Calculated properties

When an ordered monolayer of the amine C8H19N (R-NH2 → RNH2*, R = octyl) on bare Cu(111) (4.55 molecules per nm², 1 per cell) is calculated with BEEF-vdW on rev-vdW-DF2 geometries (remark: not checked against measurements), the ΔE_rxn per molecule (vs uncoated surface + gas, negative if favourable) is -0.80 eV and the substrate work function before coating is 4.98 eV.
We ran rev-vdW-DF2 on an ordered monolayer of the sulfonic acid C8H18O3S (R-SO3H → RSO3* + H*, R = octyl, H* on a surface anion) on pristine α-Al2O3(0001) (molecular coverage 3.41 nm⁻², 2 per periodic cell) (remark: not checked against measurements) and found that its ΔE_rxn per molecule (vs uncoated surface + gas, negative if favourable) is -3.44 eV and its area-normalised energy of reaction between the uncoated substrate and the vapour (negative when exothermic) is -11.7 eV/nm².